{"formula": "NaInH4", "sg": "Cmcm", "xc": "PBEsol", "bulk modulus [GPa]": 14}